HSE gives Pt on Si's site in α-quartz SiO2 in P3221 (net spin 1 μB at charge -3 and 0 μB at charge -4) (remark: one charge is never the lowest (negative U); an unsure charge correction; one vibration describes it poorly; such values missed their lab check) a Huang–Rhys factor for lattice relaxation after the charge-state change -4 → -3, evaluated in charge state -3 of 40, an effective harmonic phonon energy of the q = -3 potential energy curve in the -3/-4 configuration coordinate diagram of 29 meV, a Huang–Rhys factor for lattice relaxation after the charge-state change -3 → -4, evaluated in charge state -4 of 55, an effective harmonic phonon energy of the q = -4 potential energy curve in the -3/-4 configuration coordinate diagram of 19 meV and a PL band width W(0 K) for hole capture by the -4 state of 0.56 eV.

HSE predicts that a ruthenium-for-hafnium substitution in monoclinic hafnia (net spin 0 μB at charge -2 and 1 μB at charge -3) (remark: a lower electronic state was found; one charge is never the lowest (negative U); one vibration describes it poorly; such values missed their lab check) has a Huang–Rhys factor for lattice relaxation after the charge-state change -3 → -2, evaluated in charge state -2 of 89, an effective harmonic phonon energy of the q = -2 potential energy curve in the -2/-3 configuration coordinate diagram of 27 meV and an effective harmonic phonon energy of the q = -3 potential energy curve in the -2/-3 configuration coordinate diagram of 22 meV.

HSE predicts that interstitial Si in zinc-blende SiGe in F-43m (an ordered alloy, net spin 1 μB at charge +1 and 0 μB at charge 0) (remark: one charge is never the lowest (negative U); one vibration describes it poorly; such values missed their lab check) has a Huang–Rhys factor for lattice relaxation after the charge-state change 0 → +1, evaluated in charge state +1 of 27, an effective harmonic phonon energy of the q = +1 potential energy curve in the +1/0 configuration coordinate diagram of 10 meV, a Huang–Rhys factor for lattice relaxation after the charge-state change +1 → 0, evaluated in charge state 0 of 27, an effective harmonic phonon energy of the q = 0 potential energy curve in the +1/0 configuration coordinate diagram of 16 meV and a PL FWHM (0 K, electron capture, initial charge +1) of 0.14 eV.

DD-r2SCAN gives a germanium-for-nitrogen substitution in wurtzite aluminum nitride in P63mc, #186 (net spin 0 μB at charge +5 and 1 μB at charge +4) (remark: one charge is never the lowest (negative U); an unsure charge correction; one vibration describes it poorly; such values missed their lab check) a Huang–Rhys factor for lattice relaxation after the charge-state change +4 → +5, evaluated in charge state +5 of 57, an effective harmonic phonon energy of the q = +5 potential energy curve in the +5/+4 configuration coordinate diagram of 30 meV, a Huang–Rhys factor for lattice relaxation after the charge-state change +5 → +4, evaluated in charge state +4 of 73 and an effective harmonic phonon energy of the q = +4 potential energy curve in the +5/+4 configuration coordinate diagram of 20 meV.

DD-r2SCAN predicts that interstitial Rh in wurtzite GaN in P63mc (net spin 2 μB at charge +1 and 1 μB at charge 0) (remark: one vibration describes it poorly; such values missed their lab check) has a Huang–Rhys factor for lattice relaxation after the charge-state change 0 → +1, evaluated in charge state +1 of 36, an effective harmonic phonon energy of the q = +1 potential energy curve in the +1/0 configuration coordinate diagram of 23 meV, an effective harmonic phonon energy of the q = 0 potential energy curve in the +1/0 configuration coordinate diagram of 20 meV and a PL band width W(0 K) for hole capture by the 0 state of 0.30 eV.

r²SCAN predicts that the carbon interstitial in α-aluminum oxide in R-3c, #167 (net spin 0 μB at charge +4 and 1 μB at charge +3, in a metastable form at charge +3) (remark: the same atoms are lower as another defect; an unsure charge correction; one vibration describes it poorly; such values missed their lab check) has a Huang–Rhys factor for lattice relaxation after the charge-state change +3 → +4, evaluated in charge state +4 of 19, an effective harmonic phonon energy of the q = +4 potential energy curve in the +4/+3 configuration coordinate diagram of 88 meV and an effective harmonic phonon energy of the q = +3 potential energy curve in the +4/+3 configuration coordinate diagram of 68 meV.

DD-r2SCAN gives an arsenic-for-silicon substitution in β-silicon nitride (net spin 1 μB at charge 0 and 0 μB at charge -1, in a metastable form at charge -1) (remark: one charge is never the lowest (negative U); one vibration describes it poorly; such values missed their lab check) a Huang–Rhys factor for lattice relaxation after the charge-state change -1 → 0, evaluated in charge state 0 of 36, an effective harmonic phonon energy of the q = 0 potential energy curve in the 0/-1 configuration coordinate diagram of 37 meV, a Huang–Rhys factor for lattice relaxation after the charge-state change 0 → -1, evaluated in charge state -1 of 34, an effective harmonic phonon energy of the q = -1 potential energy curve in the 0/-1 configuration coordinate diagram of 36 meV, a PL FWHM (0 K, electron capture, initial charge 0) of 0.48 eV and a PL band width W(0 K) for hole capture by the -1 state of 0.57 eV.

HSE gives a zirconium monovacancy in baddeleyite (zirconium dioxide) (net spin 0 μB at charge -2 and 1 μB at charge -3, in a metastable form at charge -3) (remark: one charge is never the lowest (negative U); one vibration describes it poorly; from an extrapolated curve; such values missed their lab check) a Huang–Rhys factor for lattice relaxation after the charge-state change -3 → -2, evaluated in charge state -2 of 42 and a Huang–Rhys factor for lattice relaxation after the charge-state change -2 → -3, evaluated in charge state -3 of 110.

DD-r2SCAN gives the carbon interstitial in diamond-cubic germanium in Fd-3m, #227 (net spin 0 μB at charge 0 and 1 μB at charge -1) (remark: the spin is unsure; a lower electronic state was found; one vibration describes it poorly; such values missed their lab check) a Huang–Rhys factor for lattice relaxation after the charge-state change -1 → 0, evaluated in charge state 0 of 49, an effective harmonic phonon energy of the q = 0 potential energy curve in the 0/-1 configuration coordinate diagram of 14 meV, a Huang–Rhys factor for lattice relaxation after the charge-state change 0 → -1, evaluated in charge state -1 of 11 and an effective harmonic phonon energy of the q = -1 potential energy curve in the 0/-1 configuration coordinate diagram of 21 meV.

HSE gives the gold interstitial in silicon-I (net spin 0 μB at charge +1 and 1 μB at charge 0) (remark: one charge is never the lowest (negative U); one vibration describes it poorly; such values missed their lab check) a Huang–Rhys factor for lattice relaxation after the charge-state change 0 → +1, evaluated in charge state +1 of 20, an effective harmonic phonon energy of the q = +1 potential energy curve in the +1/0 configuration coordinate diagram of 6 meV and an effective harmonic phonon energy of the q = 0 potential energy curve in the +1/0 configuration coordinate diagram of 8 meV.

r²SCAN predicts that a nitrogen monovacancy in sinoite (disilicon dinitride oxide) (net spin 0 μB at charge +3 and 1 μB at charge +2) (remark: the same atoms are lower as another defect; one charge is never the lowest (negative U); one vibration describes it poorly; from an extrapolated curve; such values missed their lab check) has a Huang–Rhys factor for lattice relaxation after the charge-state change +2 → +3, evaluated in charge state +3 of 39.

r²SCAN gives an oxygen monovacancy adjacent to the hydrogen interstitial in wurtzite zinc oxide (net spin 0 μB at charge +3 and 1 μB at charge +2, in a metastable form at charge +3) (remark: one charge is never the lowest (negative U); the pair isn't bound at some charges; one vibration describes it poorly; such values missed their lab check) a Huang–Rhys factor for lattice relaxation after the charge-state change +2 → +3, evaluated in charge state +3 of 75, an effective harmonic phonon energy of the q = +3 potential energy curve in the +3/+2 configuration coordinate diagram of 12 meV and an effective harmonic phonon energy of the q = +2 potential energy curve in the +3/+2 configuration coordinate diagram of 14 meV.